Simulation summary

the aqueous conversion of [Hf(C4H4O4)(OH)2(H2O)2] (octahedral, singlet, ligand bound by 2 carboxyl O) to [Hf(C4H5O4)(OH)3(H2O)2] (octahedral, singlet, ligand bound by 1 carboxyl O, protonated at carboxyl O), balanced by liquid water; ligand, in any protonation state: succinate by ωB97M-V/SMD//B3LYP-D4 with no outer waters (remark: not checked against measurements) => standard Gibbs free energy change at 25 °C 13.3 kJ/mol
aqueous conversion of [Cd(C3H2O4)2(H2O)3]²⁻ (octahedral, singlet, ligand bound by 3 carboxyl O) to [Cd(C3H2O4)2(H2O)]²⁻ (square pyramidal, singlet, ligand bound by 4 carboxyl O), balanced by liquid water; ligand, in any protonation state: malonate by LC-ωPBE-D3(BJ)/SMD//B3LYP-D4 with no outer waters (remark: not checked against measurements) => standard Gibbs free energy change at 25 °C -5.0 kJ/mol
aqueous conversion of [MoOF(OH)3(H2O)]⁻ (distorted octahedral, doublet) to [MoOF(OH)3]⁻ (square pyramidal, doublet), reaction balanced with liquid water by PBE0-D3(BJ)/SMD//B3LYP-D4 with no outer waters (remark: not checked against measurements) => standard Gibbs free energy change at 25 °C -21.0 kJ/mol
aqueous conversion of [Ce(C5H8NO2)(H2O)7]²⁺ (tricapped trigonal prismatic, doublet, ligand bound by 1 amine N and 1 carboxyl O) to [Ce(C5H8NO2)(H2O)7]²⁺ (square antiprismatic, doublet, ligand bound by 1 carboxyl O), ligand, in any protonation state: L-prolinate by LC-ωPBE-D3(BJ)/SMD//B3LYP-D4 with no outer waters (remark: not checked against measurements) => standard Gibbs free energy change at 25 °C 6.8 kJ/mol
aqueous conversion of [Zr(C4H4O5)(H2O)5]²⁺ (distorted capped trigonal prismatic, singlet, ligand bound by 1 alcohol O and 1 carboxyl O, protonated at carboxyl O) to [Zr(C4H5O5)(OH)(H2O)4]²⁺ (pentagonal bipyramidal, singlet, ligand bound by 1 alcohol OH and 1 carboxyl O, protonated at carboxyl O and coordinated alcohol O), balanced by liquid water; ligand, in any protonation state: L-malate by PBE0-D3(BJ)/SMD//B3LYP-D4 with no outer waters (remark: not checked against measurements) => standard Gibbs free energy change at 25 °C 5.1 kJ/mol
aqueous conversion of [Hf(C2H3O2)(OH)2(H2O)4]⁺ (distorted dodecahedral, singlet, ligand bound by 2 carboxyl O) to [Hf(C2H3O2)(OH)2(H2O)3]⁺ (octahedral, singlet, ligand bound by 1 carboxyl O), balanced by liquid water; ligand, in any protonation state: acetate by PBE0-D3(BJ)/SMD//B3LYP-D4 with no outer waters (remark: not checked against measurements) => standard Gibbs free energy change at 25 °C -20.0 kJ/mol
aqueous conversion of [ReO3(H2PO4)(H2O)2] (distorted octahedral, singlet, ligand bound by 1 phosphoryl O, protonated at phosphoryl O ×2) to [ReO3(H3PO4)(OH)] (trigonal bipyramidal, singlet, ligand bound by 1 phosphoryl O, protonated at phosphoryl O ×3), balanced by liquid water; ligand, in any protonation state: phosphate by ωB97M-V/SMD//B3LYP-D4 with no outer waters (remark: not checked against measurements) => standard Gibbs free energy change at 25 °C -5.6 kJ/mol
the aqueous conversion of [Hg(C2H3O2)2(H2O)2] (distorted seesaw, singlet, ligand bound by 2 carboxyl O) to [Hg(C2H3O2)2] (linear, singlet, ligand bound by 2 carboxyl O), balanced by liquid water; ligand, in any protonation state: acetate by PBE0-D3(BJ)/SMD//B3LYP-D4 with no outer waters (remark: not checked against measurements) => standard Gibbs free energy change at 25 °C -14.0 kJ/mol
aqueous conversion of [Fe(NH2OH)2(H2O)4]²⁺ (octahedral, quintet, ligand bound by 1 O on N and 1 amine N, protonated at O on N and amine N) to [Fe(NH2OH)2(H2O)4]²⁺ (octahedral, quintet, ligand bound by 2 O on N, protonated at amine N ×2), ligand, in any protonation state: hydroxylamine by PBE0-D3(BJ)/SMD//B3LYP-D4 with no outer waters (remark: not checked against measurements) => standard Gibbs free energy change at 25 °C 13.5 kJ/mol
the aqueous conversion of [Hf(C4H2O4)(OH)2(H2O)5] (dodecahedral, singlet, ligand bound by 1 carboxyl O) to [Hf(C4H2O4)(OH)2(H2O)2] (octahedral, singlet, ligand bound by 2 carboxyl O), balanced by liquid water; ligand, in any protonation state: maleate by PBE0-D3(BJ)/SMD//B3LYP-D4 with no outer waters (remark: not checked against measurements) => standard Gibbs free energy change at 25 °C -46.0 kJ/mol
aqueous conversion of [Ce(SO4)(H2O)7]²⁺ (tricapped trigonal prismatic, singlet, ligand bound by 2 sulfuryl O) to [Ce(SO4)(H2O)6]²⁺ (dodecahedral, singlet, ligand bound by 2 sulfuryl O), balanced by liquid water; ligand, in any protonation state: sulfate by LC-ωPBE-D3(BJ)/SMD//B3LYP-D4 with no outer waters (remark: not checked against measurements) => standard Gibbs free energy change at 25 °C 0.1 kJ/mol
aqueous conversion of [WO2(C4H4O5)(OH)]⁻ (distorted octahedral, singlet, ligand bound by 1 alcohol O and 2 carboxyl O, protonated at carboxyl O) to [WO2(C4H4O5)(OH)]⁻ (trigonal bipyramidal, singlet, ligand bound by 1 alcohol O and 1 carboxyl O, protonated at carboxyl O), ligand, in any protonation state: L-malate by PBE0-D3(BJ)/SMD//B3LYP-D4 with no outer waters (remark: not checked against measurements) => standard Gibbs free energy change at 25 °C 7.1 kJ/mol
aqueous conversion of [Co(H2PO4)2(H2O)4]⁺ (octahedral, singlet, ligand bound by 2 phosphoryl O, protonated at phosphoryl O ×4) to [Co(H2PO4)(H3PO4)(OH)(H2O)2]⁺ (trigonal bipyramidal, quintet, ligand bound by 2 phosphoryl O, protonated at phosphoryl O ×5), balanced by liquid water; ligand, in any protonation state: phosphate by LC-ωPBE-D3(BJ)/SMD//B3LYP-D4 with no outer waters (remark: not checked against measurements) => standard Gibbs free energy change at 25 °C 38.9 kJ/mol
aqueous conversion of [NbO(H3SiO4)2(OH)(H2O)2] (distorted octahedral, singlet, ligand bound by 2 O, protonated at O ×6) to [NbO(H3SiO4)2(OH)(H2O)] (square pyramidal, singlet, ligand bound by 2 O, protonated at O ×6), balanced by liquid water; ligand, in any protonation state: silicate by PBE0-D3(BJ)/SMD//B3LYP-D4 with no outer waters (remark: not checked against measurements) => standard Gibbs free energy change at 25 °C 0.7 kJ/mol
aqueous conversion of [Pb(H3SiO4)(OH)(H2O)2] (seesaw, singlet, ligand bound by 1 O, protonated at O ×3) to [Pb(H3SiO4)(OH)(H2O)] (trigonal pyramidal, singlet, ligand bound by 1 O, protonated at O ×3), balanced by liquid water; ligand, in any protonation state: silicate by PBE0-D3(BJ)/SMD//B3LYP-D4 with no outer waters (remark: not checked against measurements) => standard Gibbs free energy change at 25 °C -6.5 kJ/mol
aqueous conversion of [Ni(C3H4N2)3(H2O)3]²⁺ (octahedral, triplet, ligand bound by 3 ring N, protonated at ring N ×3) to [Ni(C3H4N2)3(H2O)2]²⁺ (square pyramidal, triplet, ligand bound by 3 ring N, protonated at ring N ×3), balanced by liquid water; ligand, in any protonation state: imidazole by ωB97M-V/SMD//B3LYP-D4 with no outer waters (remark: not checked against measurements) => standard Gibbs free energy change at 25 °C 19.0 kJ/mol